Calculated properties

Mn-Fe-Rh-Pb compound Mn2FeRh4Pb (space group Pmmn)
functional: DFT-r2SCAN
bulk elastic modulus: 182 GPa

Ni3MnO6 (space group R3), (01-12) surface
functional: r2SCAN+U
remark: may be polar
surface energy σ: 1.38 J/m2

ordered Cd0.8Zn0.2O (space group I4/m), F_O
functional: the study of a defect (r2SCAN+rVV10, against HSE06's band edges)
defect formation energy E_f (EF at midgap, most favorable chemical potentials): -1.44 eV

B2 MnNi (space group Pm-3m)
functional: DFT-r2SCAN
ρ: 7.57 g/cm^3
formation energy ΔEcp relative to the most competing phases: -65 meV per atom
E_coh per atom: 4.23 eV/atom
density of states at the Fermi level: 0.51 per eV per atom

platinum boride (Pt2B) (space group Pa-3)
functional: DFT-r2SCAN
bulk elastic modulus: 259 GPa

hafnium molybdenum nitride (Hf13Mo3N16) (space group P3m1), V_N^{0}, N-rich growth conditions
functional: DFT-r2SCAN
defect formation enthalpy ΔHf: 1.05 eV

ordered InAs0.875P0.125 (space group F-43m)
functional: r2SCAN+rVV10
heat of formation: -0.36 eV/atom

Fe2O3 (space group C2/m)
functional: DFT-r2SCAN
ρ: 3.89 g/cm^3
formation energy ΔEcp relative to the most competing phases: 89 meV per atom
experiment: Fe2O3 (trigonal, R-3c): density = 5240 kg/m³, or 5.24 g/cm³ (293 K)

Li4Ho3ScTe8 (space group R-3m)
functional: r2SCAN+rVV10
average volume per atom: 27.4 A^3/atom

boron phosphide (BP) (space group P63mc)
functional: DFT-HSE06
calculated Eg: 2.07 eV
experiment: BP (F-43m): band gap = 2.0 eV (298 K)

potassium barium oxide (K2BaO2) (space group P-3m1)
functional: DFT (LDA)
total magnetic moment per atom: 0.00 Bohr magnetons per atom

CaBiO5P (space group P21/c), (010) face
functional: DFT-r2SCAN
surface energy σ: 0.64 J/m2